Simulation summary

At the HSE06@PBE level, a thin (100)-oriented layer of gallium(III) oxide (about 12 Å thick, with In for the outermost Ga) shows a theoretical smallest direct gap of 3.869 eV.